Calculated properties

Q: What does HSE06 hybrid DFT give for Fe at the Mg position (FeMg) in MgO (charge 0, spin 2, about C2h symmetry, nucleus: O with 5 Mg at 2.06 to 2.10 Å and 1 Fe at 2.15 Å, 2.15 Å from the atom with the most spin, mean of 4 alike)?
A: The ¹⁷O hyperfine coupling (A_xx + A_yy + A_zz)/3 is -9.64 MHz, the ¹⁷O dipolar hyperfine coupling T (A∥ = a_iso + 2T) is -1.87 MHz, the ¹⁷O nuclear quadrupole coupling e²Qq/h is -0.73 MHz, the η_Q is 0.72, the integrated spin magnetization in the atom's Voronoi volume is 0.046 electrons and the s-orbital spin population in the atom's PAW sphere is 0.004 electrons.

Task: estimate the DD-PBE0 on HSE06 geometries result for the Lu-Sn pair (LuHf–SnHf) in m-HfO2 (charge +1, spin 1, about C1 symmetry, nucleus: O with 2 Hf at 2.12 to 2.21 Å and 1 Lu at 2.23 Å, with the most spin).
Answer: ¹⁷O hyperfine coupling (A_xx + A_yy + A_zz)/3 -20.7 MHz, ¹⁷O dipolar hyperfine coupling T (A∥ = a_iso + 2T) -57.8 MHz, ¹⁷O nuclear quadrupole coupling e²Qq/h -13.7 MHz and integrated spin magnetization in the atom's Voronoi volume 0.771 electrons